[DFT-PBE] TaVO5 in Pm: smallest first-neighbour distance of vanadium = 1.655 Å, longest V bond length in the first coordination shell = 1.655 Å
[DFT-PBE] monoclinic Ta₃VO₁₀ in #6: smallest first-neighbour distance of vanadium = 1.608 Å, longest V bond length in the first coordination shell = 1.761 Å